Task: estimate the LDA result for Ba₂SrIrO₆ in C2/m, No. 12 (remark: doubtful: it includes the strain energy of another functional's geometry).
Answer: formation energy -2.6 eV/atom

Q: What does r²SCAN give for the neutral V_W defect (site 1 of 2) in Ta₂W₂MoSi₁₀ in Fmm2, No. 42 (45-atom cell, from the pure elements)?
A: The defect formation energy is 4.2 eV.

Task: estimate the HSE06 result for the Hg_Al defect (4-fold site) in Ba₅Al₅Sn in P6̄m2, No. 187 (1 in 20).
Answer: density of states within about 0.4 eV of the Fermi energy 0.286 states/eV per atom

Q: What does SevenNet-0 (machine-learned potential) give for KIBr2 in R-3m?
A: The G_Hill is 0.78 GPa, the VRH Young's modulus is 2.24 GPa, the elastic stiffness constant C11 is 5.23 GPa, the elastic stiffness constant C12 is 3.76 GPa, the elastic stiffness constant C13 is 5.97 GPa and the elastic stiffness constant C33 is 15.11 GPa.

Q: What does PBEsol give for CoAg₃Ti₄ in C222, No. 21?
A: The power reflection coefficient at 589 nm is 58.06 %, the real refractive index (589 nm) is 3.162, the extinction coefficient k at 589 nm is 3.582, the real refractive index (193 nm) is 1.400 and the extinction coefficient k at 193 nm is 2.083.

Q: What does EAM (force field) give for ZrPtCuAl(110) surface in F4̄3m, No. 216 (6.7 Å film)?
A: The surface energy per unit area is 1.7 J m-2.

Q: What does PBEsol give for RuIrO₄ in Cmmm, No. 65?
A: The density of states within about 0.4 eV of the Fermi energy is 0.492 states/eV per atom.

Q: What does HSE06 give for the neutral Pd_In defect (14-fold site) in CaPd₆In₆ in C2/m, No. 12 (26-atom cell, from the pure elements) (remark: doubtful: it includes the strain energy of another functional's geometry)?
A: The defect formation energy is 0.4 eV.

Task: estimate the HSE06 result for MgCuP(110) surface in F4̄3m, No. 216 (6.1 Å film).
Answer: calculated Eg^dir 0.865 eV

Task: estimate the r2SCAN+rVV10 result for Y₆S₃Te₅Se in Cm, No. 8.
Answer: calculated band gap Eg 1.6 eV

Q: What does r²SCAN give for the neutral Sn_Ti defect in a sheet of SnTiO₃ (30-atom cell)?
A: The IP is 5.8 eV.

Q: What does PBEsol+DMFT give for a (0001) film of Mn2Bi3 (about 9 Å thick, with Ti for the outermost Mn)?
A: The largest local d moment surviving at long times in the paramagnet is 3.153 Bohr magnetons and the maximum equal-time d-shell moment is 3.360 Bohr magnetons.

Q: What does PBEsol give for CrCo₄(110) surface in I4/m, No. 87 (3.9 Å film) (remark: doubtful)?
A: The workfunction is 4.4 eV.

Task: estimate the PBEsol result for the neutral Bᵢ defect in ScSe in P6₃/mmc, No. 194 (36-atom cell).
Answer: density of states within about 0.4 eV of the Fermi energy 0.660 states/eV per atom

Task: estimate the LAK result for the neutral V_S defect (site 2 of 6) in MgCd₄HgS₆ in Cm, No. 8 (36-atom cell, from the pure elements) (remark: doubtful: it includes the strain energy of another functional's geometry).
Answer: defect formation energy 3.0 eV

Q: What does PBEsol give for LaGa₃Al in I4mm, No. 107?
A: The bulk modulus K is 73 GPa.

Task: estimate the r²SCAN result for Cu₃AsTe₄(010) surface in Pmn2₁, No. 31 (14.3 Å film).
Answer: workfunction 5.3 eV

Task: estimate the Stillinger-Weber (force field) result for ZnCd3Se4 in Amm2.
Answer: ZnSe–CdSe mixing energy (P42/mnm endmembers as reference) 11.38 meV per atom

Task: estimate the r²SCAN result for V₅Se₄ in I4/m, No. 87.
Answer: cell length a 9.264 Å and lattice constant c 3.341 Å

Q: What does HSE06 give for the (110) surface of PtNi5 in P4/mmm (5.5 Å film)?
A: The calculated band gap Eg is 0.0 eV.

Q: What does PBEsol give for the (100) surface of PtAu in Cmmm (5.6 Å film)?
A: The calculated band gap Eg is 0.0 eV.
In experiments on bulk Au0.5Pt0.5 (alloy), the band gap is 0 eV (metallic, no gap).

Task: estimate the PBEsol result for Hg₂ZnSTe₂ in Cm, No. 8.
Answer: cell length a 14.47 Å, unit-cell parameter b 4.339 Å and lattice constant c 12.29 Å

Q: What does r²SCAN give for Cu₂Ni₃Ge₂(0001) surface in R3̄m, No. 166 (12.3 Å film)?
A: The workfunction is 4.1 eV.

Q: What does HSE06 give for As substituting for Te (site 5 of 5) in Cd4Hg2SeTe5 in P3m1 (1 in 15) (remark: doubtful: the run may have ended in a false, metastable or unconverged electronic or spin state)?
A: The calculated maximum gap around the Fermi energy is 0.559 eV.